The (11-20) surface of Be2Zn3Se5 in R3m (3.8 Å film) was studied in r2SCAN, where its E_vac − E_VBM equals 6.29 eV.
Within HSE03, a sheet of InSbGeTe4 in R3m (1L) (remark: doubtful) is found to have an E_vac − E_VBM of 4.94 eV.